* Zr3S2 (I4/mmm): r²SCAN+D3(BJ) length of lattice vector a 3.551 angstrom, lattice parameter c 15.14 angstrom, density 5.875 g/cm^3, mean NN distance 2.630 angstrom, average distance d_avg from S to the 5 nearest atoms 2.630 angstrom
* OsCeNaH₆ (F4̄3m), P = 8 GPa: PBEsol length of lattice vector a 6.905 angstrom, density 7.250 g/cm^3, mean NN distance 1.876 angstrom, Ce-site bond length averaged over the 12 nearest neighbours 2.441 angstrom
* YGe (P2₁/m): r2SCAN length of lattice vector a 4.286 angstrom, length of lattice vector b 3.955 angstrom, lattice parameter c 5.775 angstrom, density 5.900 g/cm^3, mean NN distance 2.828 angstrom, average distance d_avg from Y to the 7 nearest atoms 3.041 angstrom
* RhNa₂ (Fm3̄m), P = 3 GPa: r2SCAN length of lattice vector a 6.418 angstrom, density 3.741 g/cm^3, mean NN distance 2.779 angstrom, shortest bond length from Na to its first coordination sphere 2.779 angstrom, longest center-to-vertex distance in the Na coordination polyhedron 2.779 angstrom, relative volume variation -19.76 %
* Hf₄SrBa₃O₁₂ (Amm2), +3.6% isotropic strain within the (001) plane: PBEsol length of lattice vector a 8.547 angstrom, length of lattice vector b 8.550 angstrom, lattice parameter c 8.148 angstrom, density 7.839 g/cm^3, mean NN distance 2.243 angstrom, shortest bond length from O to its first coordination sphere 2.044 angstrom
* SnLi₂F₆ (P3̄1m): r2SCAN length of lattice vector a 4.924 angstrom, lattice parameter c 4.554 angstrom, density 4.282 g/cm^3, mean NN distance 1.985 angstrom; vs measured: a = 4.95, c = 4.56 Å (α, Li2ZrF6 type, low-temperature phase)
* InCu₄Mn (F4̄3m): PBEsol length of lattice vector a 6.853 angstrom, density 8.751 g/cm^3, mean NN distance 2.557 angstrom
* scheelite-type WBaO₄, P = 1.5 GPa: r2SCAN length of lattice vector a 5.610 angstrom, lattice parameter c 12.55 angstrom, density 6.477 g/cm^3, mean NN distance 1.938 angstrom, shortest bond length from W to its first coordination sphere 1.782 angstrom, longest center-to-vertex distance in the W coordination polyhedron 1.782 angstrom; vs measured: WBaO4 (tetragonal, I41/a) at ambient pressure: a = 5.64, c = 12.689 Å, density = 6.35 g/cm³
* Zn3S2Te (I-4m2): r2SCAN length of lattice vector a 4.000 angstrom, lattice parameter c 16.75 angstrom, density 4.808 g/cm^3, mean NN distance 2.406 angstrom, shortest bond length from Te to its first coordination sphere 2.589 angstrom, longest center-to-vertex distance in the Te coordination polyhedron 2.589 angstrom
* MoNbVP₃ (R3), -1.6% isotropic strain within the (0001) plane: r2SCAN length of lattice vector a 5.529 angstrom, lattice parameter c 9.740 angstrom, density 6.429 g/cm^3, mean NN distance 2.437 angstrom, shortest bond length from Nb to its first coordination sphere 2.462 angstrom, longest center-to-vertex distance in the Nb coordination polyhedron 2.483 angstrom
* Al₂GaRuSc₃Ge₂ (Amm2): r2SCAN length of lattice vector a 4.081 angstrom, length of lattice vector b 11.49 angstrom, lattice parameter c 6.672 angstrom, density 5.361 g/cm^3, mean NN distance 2.647 angstrom
* Cs₄SiGeS₆ (Cm), P = 8 GPa: HSE06 length of lattice vector a 12.24 angstrom, length of lattice vector b 6.611 angstrom, lattice parameter c 9.016 angstrom, density 4.340 g/cm^3, mean NN distance 2.468 angstrom, shortest bond length from Ge to its first coordination sphere 2.126 angstrom